First-principles data

tetragonal Cu6CaGe2 (space group P4/mmm) (compare: mixture) was studied in LDA against the same mixture relaxed again, where its energy in LDA above the mixture of its competing phases equals 52 meV per atom. Within r2SCAN+rVV10, BaMo3Te3 (space group P63/m) is found to have a density of 7.39 g/cm³, an energy above competing phases of 52 meV/atom and a cohesive energy of 4.69 eV/atom. Within r2SCAN, the (100) surface plane of orthorhombic Mg7Bi16PbO48 (space group Fmmm) is found to have a surface energy of 1.01 J/m². Within r2SCAN, triclinic Sn7Pt8AgS8 (space group P1) is found to have an energy of formation of -0.53 eV per atom.